DFT results

Formula; Symmetry; System; Functional; Remark; Result
La3Pt7Pd2; R-3m; -; DFT (PBEsol); -; calculated band gap 0.0 eV
monoclinic HgMg₂O₃; C2/m, #12; -; optB88-vdW; doubtful: it includes the strain energy of another functional's geometry; heat of formation -2.1 eV atom⁻¹
monoclinic Y₆C₂N; C2/m, #12; -1.5% equibiaxial strain in (010); DFT (PBEsol); -; "D(E) averaged from about 0.2 eV below to about 0.2 eV above EF 0.895 states/eV per atom; strain-induced change in total energy 4.389 meV per atom; mean biaxial stress (tension positive) -2.245 GPa"
tetragonal HgCuNaSiS₄; I4̄, #82; -; PET-OMat-S+D3(BJ) (machine-learned potential); -; "G_Hill 16.45 GPa; Young's modulus (Voigt–Reuss–Hill average) 45.11 GPa; C11 75.27 GPa; C12 50.78 GPa; C13 50.45 GPa; C33 72.56 GPa"